When CoCu3 (Pmmn) is calculated with SevenNet-l3i5 (machine-learned potential) (remark: not the ground state), the bulk modulus is 190 GPa.
When PbSnS2 (Amm2) (+1% biaxial strain in the (001) plane, other dimensions held) is calculated with r2SCAN+rVV10, the mean electron effective mass is 0.22 electron masses.